First-principles data

Calculations on Sr3Mg2P4 in C2/m (-1% biaxial strain in the (100) plane) with r2SCAN yield a maximum distance from Sr to its first-shell neighbors of 3.634 Å and an ε_⊥ (normal to the (100) plane) of 0.453 %.